Simulation summary

We ran transition-state theory on optB88-vdW//r2SCAN+rVV10 on dicarbonyl(methylcyclopentadienyl)(nitrosyl)molybdenum adsorbed on a full inhibitor layer of aniline (bound by aniline + OH* → C6H6N* + H2O; 4.5 per nm²) on amorphous Al2O3 surface with an OH density of 7.2 nm⁻² (surface cell area 1.11 nm²) (remark: not checked against measurements; one patch of a glass that a learned potential made; the slab has a lower form; with estimated vibrations) and found that its log10 of the molecular desorption rate constant in s⁻¹ at 150 °C is 10.2, its log10 of the molecular desorption rate constant in s⁻¹ at 250 °C is 11.7 and its log10 of the molecular desorption rate constant in s⁻¹ at 350 °C is 12.6.
When methoxo(methyl)bis(methylcyclopentadienyl)hafnium adsorbed on a full inhibitor layer of pyridine (bound by pyridine → C5H4N* + ½ H2; 4.7 per nm²) on clean W(110) surface (surface cell area 1.48 nm²) is calculated with transition-state theory on optB88-vdW//r2SCAN+rVV10 (remark: not checked against measurements; with estimated vibrations), the log10 of the molecular desorption rate constant in s⁻¹ at 150 °C is 9.6, the log10 of the molecular desorption rate constant in s⁻¹ at 250 °C is 11.4 and the log10 of the molecular desorption rate constant in s⁻¹ at 350 °C is 12.5.
When tricarbonyl(trimethylenemethane)ruthenium adsorbed on a full inhibitor layer of ethanethiol (bound by EtSH → C2H5S* + ½ H2; 6.3 per nm²), less one molecule per cell, on clean Ru(0001) surface (surface cell area 1.57 nm²) is calculated with transition-state theory on optB88-vdW//r2SCAN+rVV10 (remark: not checked against measurements; with estimated vibrations), the log10 of the molecular desorption rate constant in s⁻¹ at 150 °C is 12.5.
When MoO2Cl2 adsorbed on a full inhibitor layer of (dimethylamino)trimethylsilane (bound by SiMe3(NMe2) + H* → SiC3H9* + C2H7N; 2.8 per nm²) on amorphous SiO2 surface with an OH density of 4.1 nm⁻² (surface cell area 1.45 nm²) is calculated with transition-state theory on HSE06-D3(BJ)//r2SCAN+rVV10 (remark: not checked against measurements; one patch of a glass that a learned potential made; the slab has a lower form; with estimated vibrations), the log10 of the molecular desorption rate constant in s⁻¹ at 250 °C is 12.1 and the log10 of the molecular desorption rate constant in s⁻¹ at 400 °C is 13.1.
When butyl(dimethylamino)dimethylsilane adsorbed on amorphous Si3N4, surface groups: 4.3 NH2/nm² + 4.3 NH/nm² (surface cell area 2.33 nm²) is calculated with transition-state theory on rev-vdW-DF2//r2SCAN+rVV10 (remark: not checked against measurements; one patch of a glass that a learned potential made; the slab has a lower form), the log10 of the molecular desorption rate constant in s⁻¹ at 150 °C is 11.6.
When bis(ethylcyclopentadienyl)ruthenium adsorbed on a full inhibitor layer of butanethiol (bound by BuSH → C4H9S* + ½ H2; 5.6 per nm²), less one molecule per cell, on bare TiN(100) surface (surface cell area 1.78 nm²) is calculated with transition-state theory on rev-vdW-DF2//r2SCAN+rVV10 (remark: not checked against measurements; the reference layer relaxed to a lower form; with estimated vibrations), the log10 of the molecular desorption rate constant in s⁻¹ at 150 °C is 12.9.
When MoO2Cl2 adsorbed on a full inhibitor layer of aniline (bound by aniline + OH* → C6H6N* + H2O; 4.2 per nm²) on amorphous HfO2 with 6.7 OH per nm² (1.19 nm² cell) is calculated with transition-state theory on r2SCAN+rVV10 (remark: not checked against measurements; one patch of a glass that a learned potential made; with estimated vibrations), the log10 of the molecular desorption rate constant in s⁻¹ at 250 °C is 12.8.
We ran transition-state theory on HSE06-D3(BJ)//r2SCAN+rVV10 on acetic acid adsorbed on H-terminated Si(100)-(2×1), one H per surface dimer atom (surface cell area 1.18 nm²) (remark: not checked against measurements) and found that its log10 of the molecular desorption rate constant in s⁻¹ at 150 °C is 12.8.
We ran transition-state theory on rev-vdW-DF2//r2SCAN+rVV10 on H2O adsorbed on a full inhibitor layer of trimethoxy(propyl)silane (bound by Si(nPr)(OMe)3 → SiC5H13O2* + CH2O* + ½ H2; 2.0 per nm²) on bare Mo(110) (1.54 nm² cell) (remark: r2SCAN+rVV10 missed its lab check on layers' densities and losses) and found that its log10 of the molecular desorption rate constant in s⁻¹ at 150 °C is 12.2.
When tetrakis(dimethylamido)hafnium adsorbed on a full inhibitor layer of ethanol (bound by EtOH + OH* → C2H5O* + H2O; 4.5 per nm²) on m-ZrO2(-111) hydroxylated with 4.5 bridging OH nm⁻² (surface cell area 1.33 nm²) is calculated with transition-state theory on HSE06-D3(BJ)//r2SCAN+rVV10 (remark: not checked against measurements; with estimated vibrations), the log10 of the molecular desorption rate constant in s⁻¹ at 150 °C is 11.8.
We ran transition-state theory on optB88-vdW//r2SCAN+rVV10 on methoxo(methyl)bis(methylcyclopentadienyl)hafnium adsorbed on a full inhibitor layer of butanethiol (bound by BuSH → C4H9S* + ½ H2; 6.1 per nm²), less one molecule per cell, on clean Cu(111) surface (surface cell area 1.48 nm²) (remark: not checked against measurements; with estimated vibrations) and found that its log10 of the molecular desorption rate constant in s⁻¹ at 150 °C is 8.8, its log10 of the molecular desorption rate constant in s⁻¹ at 250 °C is 10.7 and its log10 of the molecular desorption rate constant in s⁻¹ at 350 °C is 12.0.